Simulation summary

compound & space group & system & functional & cell volume per atom [Å³ per atom] \\
\hline
LiNbO3-type ZnSnO3 & R3c & +1.5% uniaxial strain along [1-100] & DFT-LDA & 11.1 \\